{"compound": "tetragonal MgTaCo₄Ga₂", "space_group": "P4/mmm", "method": "PBEsol", "density of states within about 0.2 eV of the Fermi level [states/eV per atom]": 0.637, "spin polarisation near the Fermi level [%]": 44.60, "largest spin moment on one atom [μB]": 0.300}
{"compound": "cubic Zn₃CuSe₄", "space_group": "P4̄3m", "method": "PBEsol", "remark": "doubtful: the average over energy may be far from the value at the Fermi level itself, and can even change the other way", "density of states within about 0.2 eV of the Fermi level [states/eV per atom]": 0.561}
{"compound": "C15 ZrCo2", "space_group": "Fd-3m", "system": "+1% biaxial strain in the (001) plane", "method": "LAK", "density of states within about 0.2 eV of the Fermi level [states/eV per atom]": 1.246}
{"compound": "tetragonal Sc₃Ir₂Zn", "space_group": "P4/mmm", "method": "HSE06", "density of states within about 0.2 eV of the Fermi level [states/eV per atom]": 0.193}
{"compound": "tetragonal Fe₇Sn", "space_group": "I4/mmm", "system": "-3% [001] uniaxial strain", "method": "AM05", "density of states within about 0.2 eV of the Fermi level [states/eV per atom]": 0.974, "spin polarisation near the Fermi level [%]": -8.60, "largest spin moment on one atom [μB]": 2.447}
{"compound": "rhombohedral Mg₃Ru₂In₂", "space_group": "R3̄m", "method": "r2SCAN", "density of states within about 0.2 eV of the Fermi level [states/eV per atom]": 0.350, "shear modulus (Hill average) [GPa]": 45.98, "Young's modulus (Hill average) [GPa]": 117.8, "elastic constant C11 [GPa]": 185.8, "elastic constant C12 [GPa]": 96.42, "elastic constant C13 [GPa]": 26.34}
{"compound": "tetragonal NbCoSe₂", "space_group": "P4̄m2", "system": "biaxially strained by +2.4% in the (001) plane", "method": "HSE06", "density of states within about 0.2 eV of the Fermi level [states/eV per atom]": 0.338, "spin polarisation near the Fermi level [%]": 35.68, "largest spin moment on one atom [μB]": 1.873}
{"compound": "tetragonal MgCuSTe", "space_group": "P4/mmm", "method": "rVV10+SOC", "density of states within about 0.2 eV of the Fermi level [states/eV per atom]": 0.428}
{"compound": "rock-salt TiO", "method": "HSE06", "density of states within about 0.2 eV of the Fermi level [states/eV per atom]": 0.457, "mean Fermi velocity [10⁵ m/s]": 7.933}
{"compound": "orthorhombic BaIrO₂", "space_group": "Cmcm", "method": "HSE06", "density of states within about 0.2 eV of the Fermi level [states/eV per atom]": 0.354}
{"compound": "Rb2VBr5", "space_group": "I4mm", "system": "-0.8% uniaxial strain along [001]", "method": "PBEsol", "remark": "doubtful: the average over energy may be far from the value at the Fermi level itself, and can even change the other way", "density of states within about 0.2 eV of the Fermi level [states/eV per atom]": 0.822}
{"compound": "WMoCo3Al3", "space_group": "Pmm2", "method": "LDA", "density of states within about 0.2 eV of the Fermi level [states/eV per atom]": 1.113, "spin polarisation near the Fermi level [%]": -19.67, "largest spin moment on one atom [μB]": 0.977}
{"compound": "Mg3RuPd2InGa2", "space_group": "Amm2", "method": "rev-vdW-DF2", "density of states within about 0.2 eV of the Fermi level [states/eV per atom]": 0.362}
{"compound": "rhombohedral Pt₂ZnSn₄", "space_group": "R3̄m", "method": "OFR2", "density of states within about 0.2 eV of the Fermi level [states/eV per atom]": 0.353}
{"compound": "tetragonal Nb₃Ni₄", "space_group": "I4/mmm", "method": "SG4", "density of states within about 0.2 eV of the Fermi level [states/eV per atom]": 0.692}
{"compound": "trigonal Sr₆Pt₂Au", "space_group": "P3̄1m", "system": "biaxially strained by +2.4% in the (0001) plane", "method": "HSE06", "density of states within about 0.2 eV of the Fermi level [states/eV per atom]": 0.434}